Calculated properties

| formula | symmetry | theory | n(In 5p) per atom summed over filled states | In 5p-band center vs. EF (occupied states) [eV] |
|---|---|---|---|---|
| Ti₁₂IrIn₃ | P4/mmm | DFT-r2SCAN | 2.9 | -2.46 |